DFT results

α-quartz SiO2 [P3221], F on O's site next to a vacancy of Si, charge -1, atom: Si with 5 O at 1.67 to 1.83 Å and 1 Si at 2.50 Å, 1.8 Å from the defect by r²SCAN -> ground-state q_Bader(Si) 3.22 e, Bader charge difference Δq of Si (defective minus pristine crystal) -0.01 e
bare Si(100), with buckled dimers (p(2×2)), surface Si atom (bonded to 3 Si, and to C of the adsorbate; 0.4 Å below the adsorbate-free surface's top heavy atom) beside intact adsorbed Pt(MeCp)Me3, coverage 0.85 per nm² by r²SCAN on r²SCAN+rVV10 geometries (remark: partly dissociated, with a bond stretched by over 18%; at best metastable, as a reacted form is lower) -> ground-state partial charge on Si from Bader analysis 0.49 e, q_Bader(Si) with the core hole (hole charge included) -0.72 e